First-principles data

With DFT-LDA, we obtain for P substituting for O (site 3 of 3) in TiSi2O6 (C2) (1 in 24) (remark: doubtful: it includes the strain energy of another functional's geometry) an energy of substitution of 6.5 eV.
With GGA-PBEsol, we obtain for a neutral O vacancy defect (4-fold site) in A-type yttrium sesquioxide (No. 164) (30-site supercell, μ_Y at the Y-rich limit) a formation energy E_f of 0.5 eV.
Calculations on zinc blende indium monoantimonide with GGA-PBEsol yield an a-axis lattice constant of 6.497 Å, a ρ of 5.730 g/cc, a mean distance to the closest neighbouring atom of 2.813 Å and a min. internuclear distance of 2.813 Å. Experimentally, it has a = 6.48 Å (300 K) and a density of 5.77 g/cm³ (300 K).
Calculations on In3AlGa2Zn3O12 (Cm) with GGA-PBEsol yield a conduction-band effective mass of 0.21 mₑ.